{"formula": "Ti2GeSi3", "sg": "P2/c", "case": "(001) surface, 8.6 Å film", "xc": "DFT-r2SCAN", "remark": "doubtful: it includes the strain energy of another functional's geometry", "surface energy [J/m^2]": 1.85}